## Ru(0001) (clean surface), reaction Ru(tmm)(CO)3 → Ru(tmm)(CO)2* + CO* (Ru(tmm)(CO)3 = tricarbonyl(trimethylenemethane)ruthenium) at a full inhibitor layer of octylphosphonic acid (bound by OctPO3H2 → PC8H18O3* + ½ H2; 5.7 per nm²), simulation cell cross-section 1.57 nm²
r²SCAN+rVV10 results
remark: not checked against measurements; a surface atom is drawn up, over an unknown barrier; an inhibitor lifts off the surface, over an unknown barrier; includes a rearrangement of the surface; other bonds change too; the top may be a constrained point on the way into the layer
E_TS relative to the separated reactants: 7.72 eV
ΔE‡ shift of the TS level by the inhibitor (inhibited − uninhibited, best site on each): 11.66 eV

## methylated amorphous SiO2 (a model of SiOCH), with 2.8 Si-CH3 and 1.4 OH per nm², carrying the product of O-H* + CoCp(CO)2 → O-Co(CO)2* + CpH, reaction Co(CO)2* + H2 → Co(CO)(H2)* + CO (with the co-reactant's H-H bond parted), simulation cell cross-section 1.45 nm²
r²SCAN+rVV10 results
remark: one patch of a glass that a learned potential made; the saddle covers only an earlier part of the step; the slab may have a lower form
Co–H separation at the saddle point for the bond that forms: 1.42 Å
d_TS(Co–C) of the bond cleaved in the reaction: 1.83 Å
lower bound for the imaginary normal-mode frequency of the first-order saddle point: 609 1/cm
ZPE contribution to the energy of the transition state measured from the separated reactants: 0.10 eV

## amorphous HfO2 with 6.7 OH/nm², tetraisopropoxohafnium adsorbed, simulation cell cross-section 2.39 nm²
ωB97M-V//r²SCAN+rVV10 results
remark: not checked against measurements; one patch of a glass that a learned potential made
adsorption energy of the intact molecule, negative when bound: -3.60 eV

## AlN(0001), with NH2 on three in four of the top Al atoms and NH3 on the rest, carrying the product of Mo(PhEt)2 → Mo(PhEt)* + PhEt, reaction Mo(PhEt)* + H2 → MoH(PhEt·H)*, surface cell area 1.00 nm², p = 10 Pa
transition-state theory on r²SCAN+rVV10 results
remark: not checked against measurements; a higher saddle may lie on the way; a lower path may exist; its electronic state is in doubt; the adsorbed and transition states count from slightly different forms of the surface; the path runs on past a lower product; the polar slab has an unscreened field; the precursor's own reaction is doubtful; the product can fall back, so it assumes a further step that takes 1 s; the reference surface relaxed to a lower form; with estimated vibrations
log10 of the site-normalised net rate (s⁻¹) at 150 °C, parallel reactions not considered: -18.0
log10 of the site-normalised net rate (s⁻¹) at 250 °C, parallel reactions not considered: -16.5
log10 of the site-normalised net rate (s⁻¹) at 350 °C, parallel reactions not considered: -15.5
log10 of the site-normalised net rate (s⁻¹) at 450 °C, parallel reactions not considered: -14.7

## clean TiN(100) surface, bis(cyclopentadienyl)nickel adsorbed, simulation cell cross-section 1.16 nm²
r²SCAN+rVV10 results
remark: the adsorbed molecule has a nearly broken bond
shortest Ni–N distance between the molecule and the surface (Ni in the molecule, N in the surface): 1.82 Å
shortest C–Ti distance between the molecule and the surface (C in the molecule, Ti in the surface): 2.61 Å
maximum fractional increase in the molecule's Ni-C bond length upon adsorption: 107 %
sum of the Bader net atomic charges over the adsorbed molecule: -0.89 e

## Si0.5Ge0.5(100)(2×1) at 1 ML Cl coverage (one Cl on each dimer atom), reaction Si3H8 → SiH(SiH3)2* + H*, surface cell area 1.22 nm², p = 10 Pa
transition-state theory on rev-vdW-DF2//r²SCAN+rVV10 results
remark: this method missed its lab check on sticking probabilities; one random arrangement of the alloy; the product can fall back, so it assumes a further step that takes 1 s; with estimated vibrations
log10 of the site-normalised net rate (s⁻¹) at 150 °C, parallel reactions not considered: -17.0
log10 of the site-normalised net rate (s⁻¹) at 250 °C, parallel reactions not considered: -16.4
log10 of the site-normalised net rate (s⁻¹) at 350 °C, parallel reactions not considered: -16.0
log10 of the site-normalised net rate (s⁻¹) at 450 °C, parallel reactions not considered: -15.8

## amorphous WO3 with 4.1 OH per nm² (a model of tungsten's native oxide), carrying the product of MoF6 → MoF5* + F*, reaction MoF5* + H2 → MoHF4* + HF, simulation cell cross-section 1.46 nm²
optB88-vdW//r²SCAN+rVV10 results
remark: not checked against measurements; a higher saddle may lie on the way; an unconfirmed saddle; one patch of a glass that a learned potential made; the precursor's own reaction is doubtful
reaction barrier from the adsorbed state: 1.73 eV
E_TS relative to the separated reactants: 1.60 eV

## Cu(100) (clean surface), reaction MoCl5 → MoCl4* + Cl*, surface cell area 1.01 nm², p = 10 Pa
transition-state theory on optB88-vdW//r²SCAN+rVV10 results
remark: r2SCAN+rVV10 missed its lab check on sticking probabilities; the product can fall back, so it assumes a further step that takes 1 s; the saddle may be that of another motion
log10 of the site-normalised net rate (s⁻¹) at 150 °C, parallel reactions not considered: 3.1
log10 of the site-normalised net rate (s⁻¹) at 250 °C, parallel reactions not considered: 2.6
log10 of the site-normalised net rate (s⁻¹) at 350 °C, parallel reactions not considered: 2.3
log10 of the site-normalised net rate (s⁻¹) at 450 °C, parallel reactions not considered: 2.0

## bare TiN(100) versus amorphous Si3N4 with 4.3 NH2 and 4.3 NH per nm², initial uptake of bis(N,N'-diisopropylacetamidinato)manganese with no inhibitor, precursor at 10 Pa
transition-state theory on rev-vdW-DF2//r²SCAN+rVV10 (no better than guessing on published processes) results
remark: this method missed its lab check on sticking probabilities; first steps on ideal surfaces, not a film's selectivity; one patch of a glass that a learned potential made; the slab has a lower form; this approach missed its lab check on selectivity; uptake on Si3N4 may be too high; uptake on TiN(100) may be too high
log10 of the uptake rate ratio, TiN(100) versus Si3N4, 150 °C: 2.9
log10 of the uptake rate ratio, TiN(100) versus Si3N4, 250 °C: 2.6

## bare Mo(110) versus aminated monoclinic HfO2(001), with 3.8 bridging NH2 and 3.8 bridging OH per nm², initial uptake of Mo(CO)6 with no inhibitor, gas-phase precursor at a pressure of 10 Pa
transition-state theory on optB88-vdW//r²SCAN+rVV10 (no better than guessing on published processes) results
remark: r2SCAN+rVV10 missed its lab check on sticking probabilities; first steps on ideal surfaces, not a film's selectivity; the limits are for a further step that takes 1 s or no time; the slab has a lower form; this approach missed its lab check on selectivity; uptake on Mo(110) may be too high
lower limit of log10 of the uptake rate on Mo(110) over that on nitrided HfO2 (150 °C): 6.1
lower limit of log10 of the uptake rate on Mo(110) over that on nitrided HfO2 (250 °C): 5.9
lower limit of log10 of the uptake rate on Mo(110) over that on nitrided HfO2 (350 °C): 5.8
upper limit of log10 of the uptake rate on Mo(110) over that on nitrided HfO2 (150 °C): 12.6
upper limit of log10 of the uptake rate on Mo(110) over that on nitrided HfO2 (250 °C): 11.0
upper limit of log10 of the uptake rate on Mo(110) over that on nitrided HfO2 (350 °C): 9.8

## amorphous Al2O3 with 7.2 OH/nm², tris(acetylacetonato)ruthenium adsorbed, simulation cell cross-section 2.22 nm²
transition-state theory on r²SCAN+rVV10 results
remark: not checked against measurements; a lower, reacted state exists; one patch of a glass that a learned potential made; the slab has a lower form
activation energy for molecular desorption from the Arrhenius equation at 250 °C: 1.48 eV
log10 of the prefactor of molecular desorption in s⁻¹ at 250 °C: 21.6
log10[k_des,mol (s⁻¹)] at 150 °C: 4.0
log10[k_des,mol (s⁻¹)] at 250 °C: 7.3
log10[k_des,mol (s⁻¹)] at 350 °C: 9.6
log10[k_des,mol (s⁻¹)] at 450 °C: 11.2

## bare Pt(111), H2O adsorbed on a full inhibitor layer of butanethiol (bound by BuSH → C4H9S* + ½ H2; 5.4 per nm²), 1.67 nm² cell
RPBE//r²SCAN+rVV10 results
remark: r2SCAN+rVV10 missed its lab check on layers' densities and losses; the reference surface relaxed to a lower form
adsorption energy of the intact molecule, negative when bound: 0.61 eV

## amorphous MoO3 with 4.1 OH per nm² (a model of molybdenum's native oxide), carrying the product of O-H* + Ru(EtCp)(dmpd) → O-Ru(EtCp)* + Hdmpd, H2 adsorbed, 1.46 nm² cell
transition-state theory on HSE06-D3(BJ)//r²SCAN+rVV10 results
remark: not checked against measurements; one patch of a glass that a learned potential made; the precursor's own reaction is doubtful
activation energy for molecular desorption from the Arrhenius equation at 250 °C: 0.03 eV
log10[k_des,mol (s⁻¹)] at 150 °C: 12.1
log10[k_des,mol (s⁻¹)] at 250 °C: 12.2
log10[k_des,mol (s⁻¹)] at 350 °C: 12.2
log10[k_des,mol (s⁻¹)] at 450 °C: 12.2

## disordered RuO2 adlayer on Ru(0001) with surface OH coverage of 3.8 per nm² (model of native RuOx on Ru), reaction [C5H5N]* + Ru(tmm)(CO)3 → [C5H5N]Ru(tmm)(CO)2* + CO (Ru(tmm)(CO)3 = tricarbonyl(trimethylenemethane)ruthenium) at a full inhibitor layer of pyridine (bound by pyridine → pyridine*; 1.9 per nm²), simulation cell cross-section 1.57 nm²
rev-vdW-DF2//r²SCAN+rVV10 results
remark: not checked against measurements; from a constrained structure, not a true saddle; its electronic state is in doubt; one patch of a glass that a learned potential made; other bonds change too; the reference layer relaxed to a lower form; the true top may be higher
E_TS relative to the separated reactants: 1.91 eV
reaction barrier from the adsorbed state: 2.82 eV

## Mo(110) (clean surface), reaction [C6H5N]H* + AlCl3 → [C6H5N]AlCl2* + HCl at a full inhibitor layer of aniline (bound by aniline → C6H6N* + ½ H2; 2.6 per nm²), simulation cell cross-section 1.54 nm²
optB88-vdW//r²SCAN+rVV10 results
remark: not checked against measurements
reaction energy from the separated reactants to the separated products: 0.67 eV

## Co(0001) (clean surface), reaction [C4H9O3P]H* + Hf(NMe2)4 → [C4H9O3P]Hf(NMe2)3* + HNMe2 (Hf(NMe2)4 = tetrakis(dimethylamido)hafnium) at a full inhibitor layer of butylphosphonic acid (bound by BuPO3H2 → PC4H10O3* + ½ H2; 5.4 per nm²), less one molecule per cell,, surface cell area 1.47 nm², p = 10 Pa
transition-state theory on r²SCAN+rVV10 results
remark: not checked against measurements; an unconfirmed saddle; with estimated vibrations
Arrhenius parameter E_a for the rate constant from the adsorbed state at 250 °C: 1.52 eV
lg(A/s⁻¹) for the forward reaction of the adsorbed reactant, T = 250 °C: 9.9
log10 of the rate constant from the adsorbed state in s⁻¹ at 250 °C: -4.8
log10 k_r (reverse reaction, k_r in s⁻¹) at 250 °C: 10.0
log10 of the reaction probability at 250 °C: -19.1

## W(110) (clean surface), reaction [C2H6N]* + WF6 → F* + [C2H6N]WF5 at a full inhibitor layer of bis(dimethylamino)dimethylsilane (bound by SiMe2(NMe2)2 → SiC4H12N* + C2H6N*; 1.3 per nm²), surface cell area 1.48 nm², p = 10 Pa
transition-state theory on r²SCAN+rVV10 results
remark: not checked against measurements; a lower path may exist; an unconfirmed saddle; other bonds change too; with estimated vibrations
Arrhenius parameter E_a for the rate constant from the adsorbed state at 400 °C: 0.35 eV
lg(A/s⁻¹) for the forward reaction of the adsorbed reactant, T = 400 °C: 13.3
log10 of the rate constant from the adsorbed state in s⁻¹ at 400 °C: 10.6
log10 k_r (reverse reaction, k_r in s⁻¹) at 400 °C: 9.9
log10 of the reaction probability at 400 °C: -0.9

## amorphous Ta2O5 with 4.7 OH/nm², reaction O-[C5H13O2Si]* + MoCl5 → O-MoCl4* + [C5H13O2Si]Cl at a full inhibitor layer of trimethoxy(propyl)silane (bound by Si(nPr)(OMe)3 + H* → SiC5H13O2* + CH4O; 1.6 per nm²), simulation cell cross-section 1.27 nm²
rev-vdW-DF2//r²SCAN+rVV10 results
remark: not checked against measurements; one patch of a glass that a learned potential made; the slab has a lower form
energy change of reaction from isolated reactants to adsorbed products: -0.46 eV
reaction energy from the separated reactants to the separated products: -0.15 eV

## bare W-terminated WC(0001), reaction MoF6 → MoF4* + F* + F* (in which further bonds part too), surface cell area 0.88 nm², p = 10 Pa
transition-state theory on optB88-vdW//r²SCAN+rVV10 results
remark: r2SCAN+rVV10 missed its lab check on sticking probabilities; a higher saddle may lie on the way; an upper limit; no saddle was found; other bonds change too
log10 of the reaction probability at 250 °C: 0.0

## β-Si3N4(0001) with 6.0 OH and 6.0 NH per nm², carrying the product of O-H* + Mo(PhEt)2 → O-Mo(PhEt)(PhEt·H)*, reaction Mo(PhEt)(PhEt·H)* + H2 → MoH(PhEt)(PhEt·H)* + H* (with that H on an atom that held the fragment), simulation cell cross-section 1.50 nm²
rev-vdW-DF2//r²SCAN+rVV10 results
remark: not checked against measurements; a lower path may exist; the reference surface relaxed to a lower form; the slab has a lower form; the surface rearranged as it relaxed
reaction barrier from the adsorbed state: 0.88 eV
E_TS relative to the separated reactants: 0.80 eV